First-principles data

[LAK on r2SCAN geometries] a-Ga-Zn-O (cation ratio Ga:Zn = 2:1), Ga atom (with a share of the trapped electrons; neighbours O at 1.87, 1.89 and 1.91 Å; nearest metal Ga at 2.42 Å; 1.74 Å from the defect) at an O vacancy holding one H (charge -1; as H on metal; the missing O was bonded to 3 Ga; nearest metals Ga at 1.5 Å, Ga at 1.7 Å, Ga at 2.1 Å, Zn at 3.6 Å and Ga at 3.6 Å) (remark: such values missed their lab check; a learned potential made the glass; metals trap two of the electrons): ⁷¹Ga C_Q = -19.6 MHz, η_Q = 0.39
[HSE06 ΔSCF on r2SCAN+rVV10 geometries] bare wurtzite ZnO(10-10), surface O atom (bonded to 2 Zn, and to Si of the adsorbate; 0.5 Å above the adsorbate-free surface's top heavy atom) beside the adsorbed product of the step SiH3* → SiH2* + H* (earlier: SiH3(NiPr2) dissociates at its bond to NiPr2), coverage 0.75 per nm² (remark: its lab check passed, but had no case like this; the product may have lower forms): BE(O 1s) relative to E_vac of the surface prior to adsorption (single-line experimental calibration) = 536.33 eV, O 1s binding energy shift relative to the substrate peak = 0.96 eV